r2SCAN+rVV10 gives the (101) face of KPb4Se5 in C2/m, No. 12 a surface formation energy of 0.32 J/m².
DFT (r2SCAN) gives O3-NaScO2 an elongation of the equilibrium morphology of 1, a flatness of the Wulff polyhedron of 1.02, a proportion of the equilibrium particle surface occupied by the dominant facet type of 91 %, a Wulff-shape surface energy Σγ_hkl A_hkl/ΣA_hkl of 0.89 J/m², a 5 nm particle formation energy of -3.020 eV per atom and a particle sphericity from the Wulff construction of 0.83.
Experimentally, GaN (P63mc) has a bulk modulus of 210 GPa (wurtzite, Brillouin scattering). r2SCAN+rVV10 gives wurtzite GaN in P63mc a K0 of 201 GPa.
r2SCAN+rVV10 gives PdIn15Se16S8 in P1, No. 1 an elastic shear modulus of 9 GPa and an elastic modulus of 23 GPa.
G0W0 with spin-orbit coupling predicts that InF in Pbcm, No. 57 has a theoretical band gap of 1.52 eV.
r2SCAN, against HSE06's band edges gives an Ag-for-In substitution in SrIn2O4 in Pnma, No. 62 a donor ionisation energy (EC − ED) of 2.21 eV, an acceptor energy level EA measured from the top of the valence band of 1.96 eV and an energy separation between the deepest defect level and the nearest band edge of 1.51 eV.
r2SCAN+rVV10 predicts that Cs2SnSe3 in C2/m, No. 12 has a magnetic moment of 0.00 μ_B/atom.
DFT (r2SCAN) predicts that the (11-22) face of 6H-BaRuO3 has a surface formation energy of 1.20 J/m².